Calculated properties

1. Ag1 O5 P1 Zr1 in C2/c, substitutional germanium on the phosphorus site, site fraction 1/4: SCAN+rVV10 (remark: doubtful: it includes the strain energy of another functional's geometry) substitution energy E_sub 4.02 eV
2. FeSi2 in P4/mmm, Mn substituting for Si, 1 in 16: AM05 (remark: doubtful: it includes the strain energy of another functional's geometry) substitution energy E_sub 1.25 eV
3. Cu3 Ni13 in Amm2, substitutional lithium on the nickel site (site 2 of 7), site fraction 1/26: BEEF-vdW (remark: doubtful: it includes the strain energy of another functional's geometry) substitution energy E_sub -0.09 eV
4. Pd5Cu2Sb in Fmmm, Zn substituting for Cu, 1 in 8: PET-OMat-S (machine-learned potential) substitution energy E_sub -1.03 eV
5. As1 Cu2 Sb1 Sr1 in P4/nmm, substitutional bismuth on the antimony site, site fraction 1/8: PBEsol substitution energy E_sub 0.56 eV
6. As5 Ga7 P2 in I-4m2, substitutional bismuth on the arsenic site (site 3 of 3), site fraction 1/10: r²SCAN+D3(BJ)-ATM substitution energy E_sub 1.45 eV
7. Al1 Pd2 in Pnma, substitutional gold on the aluminum site, site fraction 1/8: LDA (remark: doubtful: it includes the strain energy of another functional's geometry) substitution energy E_sub 2.49 eV
8. niobium diarsenide in C2/m, substitutional zinc on the arsenic site (8-fold site), site fraction 1/24: LDA (remark: doubtful: it includes the strain energy of another functional's geometry) substitution energy E_sub 2.16 eV
9. Ag4 Ca2 Ga3 Zn1 in C222, substitutional indium on the gallium site (4-fold site), site fraction 1/9: LDA (remark: doubtful: it includes the strain energy of another functional's geometry) substitution energy E_sub 0.04 eV
10. SiO2 in P212121, Au substituting for Si (site 2 of 2), 1 in 16: LDA (remark: doubtful: it includes the strain energy of another functional's geometry) substitution energy E_sub 11.81 eV
11. In2Al2PSb3 in P1, Sn substituting for Sb (site 2 of 3), 1 in 12: PET-OMat-S (machine-learned potential) substitution energy E_sub 0.83 eV
12. HgZn3Te4 in R3m, Sb substituting for Te (site 4 of 4), 1 in 16: HSE06 substitution energy E_sub 1.78 eV